Computed values

Within PBEsol, Ba₂RhCu₂ in R3̄m is found to have a density of states within about 0.2 eV of the Fermi level of 0.739 states/eV per atom, an elastic constant C11 of 76.28 GPa, an elastic constant C12 of 53.63 GPa, an elastic constant C13 of -0.54 GPa, an elastic constant C33 of 26.47 GPa and an elastic constant C44 of -4.27 GPa.
Within PBEsol, Hf2TaVC4 in I4/mmm (on the lattice of Hf2TaNbC4) is found to have a density of states within about 0.2 eV of the Fermi level of 0.414 states/eV per atom.
ZrOsSi in P-62m was studied in HISS, where its density of states within about 0.2 eV of the Fermi level equals 0.379 states/eV per atom.
TaRhPt in Imm2 was studied in HSE06 (remark: doubtful: it relaxed to a cell whose proportions differ from the given one's by over 8%), where its density of states within about 0.2 eV of the Fermi level equals 0.408 states/eV per atom and its mean Fermi velocity equals 5.328 10⁵ m/s.
Within vdW-DF2, TiMo₂S₅Se in P3m1 is found to have a density of states within about 0.2 eV of the Fermi level of 0.305 states/eV per atom.
Within TASK, vanadium in Im3̄m (-1.5% [111] uniaxial strain) (remark: doubtful: the average over energy may be far from the value at the Fermi level itself, and can even change the other way) is found to have a density of states within about 0.2 eV of the Fermi level of 1.592 states/eV per atom.
1T-molybdenum ditelluride (cell parameters taken from VTe₂) was studied in rVV10, where its density of states within about 0.2 eV of the Fermi level equals 0.654 states/eV per atom and its mean Fermi velocity equals 2.311 10⁵ m/s.
ZrSn in P4/mmm was studied in HSE06, where its density of states within about 0.2 eV of the Fermi level equals 0.392 states/eV per atom.
Within PBEsol, Ce₂Ru₂Zn in Immm (cell parameters taken from La₂Ru₂Zn) is found to have a density of states within about 0.2 eV of the Fermi level of 1.801 states/eV per atom.
Within LDA (VWN), WMoPt₂ in Pmmm (cell parameters taken from WMoRh₂) is found to have a density of states within about 0.2 eV of the Fermi level of 0.934 states/eV per atom.
Within TASK, InAl₄N₂As₃ in I4̄m2 (cell parameters taken from GaAl₄N₂As₃) is found to have a density of states within about 0.2 eV of the Fermi level of 0.075 states/eV per atom.
LiPtGa₂ in Fm3̄m (cell parameters taken from LiPtAl₂) was studied in PBEsol, where its density of states within about 0.2 eV of the Fermi level equals 0.224 states/eV per atom and its mean Fermi velocity equals 10.76 10⁵ m/s.